compound; symmetry; case; method; magnetization M [μB per atom]
Pt6Cu5Sb; -; (001) film, about 12 Å thick (on the ordered crystal's own axes), with Ni for the outermost Cu; hybrid DFT (HSE06); 0.22
Sn3VSSe7; Pm; -; HSE06+D3(BJ); 0.08
NiCu2SiO5; C2/m; -; r²SCAN+rVV10; 0.44
NdTe3; Cmcm; -; HLE17; 0.83